DFT-r2SCAN run on Na4CoO4 (P-1), neutral missing Na atom (V_Na) (site 1 of 4), 36-atom supercell, elemental reference states (remark: not the ground state) finished: defect formation energy = 3.45 eV
PET-OMAD-S (machine-learned potential) run on Ir2Co2PtAl5 (P-1), Pb dopant on an Al site (Pb_Al) (next to 6 Al, 3 Co, 4 Ir and 1 Pt), 1 in every 15 substituted finished: ΔE_sub = 3.81 eV
DFT-HSE06 run on TlCdSb(010) slab (Pnma), slab thickness = 4.9 Å finished: theoretical min. direct gap = 0.885 eV
DFT-HSE06 run on MgZnS2(11-20) slab (P3m1), slab thickness = 7.8 Å finished: specific surface energy = 0.48 J/m^2
DFT-r2SCAN run on Ti2Al3(100) slab (I4/mmm), slab thickness = 7.0 Å finished: electronic density of states near the Fermi level (within about 0.2 eV) = 0.649 states/eV per atom
MACE-MPA-0 (machine-learned potential) run on Ru3CoNi2 (Cm) finished: heat of formation = 0.13 eV atom⁻¹
PBEsol+DMFT run on PtPd3Cu3 (R-3) finished: largest local d moment surviving at long times in the paramagnet = 0.052 Bohr magnetons, largest equal-time local magnetic moment of any d shell = 0.652 Bohr magnetons, mass enhancement m*/m = 1.040
MS-B86bl run on Au3Ag12In (P4/mmm), neutral Au vacancy (site 1 of 2), 32-atom cell, from the pure elements (remark: doubtful: it includes the strain energy of another functional's geometry) finished: defect formation energy = 1.08 eV